## Ti-Mo-Rh compound Ti3MoRh2 (P-3m1), (10-10) slab, 11.3 Å film
HSE06 results
theoretical band gap: 0.00 eV

## hafnium tantalum niobium carbide HfTaNb2C4 (R3m)
r2SCAN results
theoretical band gap: 0.00 eV

## La3Al4Ge2 (C2/m), (010) surface, 4.3 Å film
HISS+SOC results
theoretical band gap: 0.00 eV

## copper cadmium aluminum sulfide CuCdAlS3 (Cm), (010) slab, 3.8 Å film
BEEF-vdW results
theoretical band gap: 1.78 eV

## Ca-Pt-In compound Ca2Pt2In (C2/c), (010) slab, 5.6 Å film
HISS results
theoretical band gap: 0.00 eV

## Po3Bi2 (R-3m), sheet, 1 layer
r²SCAN+D3(BJ) results
theoretical band gap: 0.72 eV

## Ba-Pd-Ag-Zn compound BaPdAgZn, (11-20)-oriented slab, about 9 Å thick
HSE06 results
theoretical band gap: 0.00 eV

## CsRb4I5 (Immm), (100) surface, 7.8 Å film
r2SCAN results
theoretical band gap: 3.89 eV

## CaZnGe (P-62m)
BEEF-vdW results
theoretical band gap: 0.00 eV

## zirconium tantalum molybdenum carbide Zr2TaMoC4 (R3m), (11-20) slab, 6.4 Å film
HISS results
theoretical band gap: 0.00 eV

## Rh-Pt compound RhPt2, (001)-oriented slab, about 12 Å thick, with Ni for the outermost Pt
HSE06 results
theoretical band gap: 0.00 eV

## Y-Mn-Au compound YMnAu4 (P4/mmm), (110) slab, 10.0 Å film
PBEsol results
theoretical band gap: 0.00 eV